DFT results

At the detailed balance with unit sticking on optB88-vdW//rev-vdW-DF2 level, MoO₂Cl/Mo(321) (remark: the same calculation in rev-vdW-DF2 missed its lab check on binding energies) shows a log10 of the desorption rate constant in s⁻¹ (200 °C) of -50.6, a log10 of the desorption rate constant in s⁻¹ (300 °C) of -38.5 and a log10 of the desorption rate constant in s⁻¹ (400 °C) of -30.0.